Simulation summary

We ran r2SCAN meta-GGA on Hf$_{3}$CO$_{2}$ (Immm) ((001) biaxial strain, ε = +1%) and found that its N(E) within ~0.2 eV of E$_{F}$ is 0.289 states/eV per atom, its E$_{strained}$ − E$_{unstrained}$ is 2.791 meV atom⁻¹ and its average in-plane stress (tensile positive) is 3.477 GPa.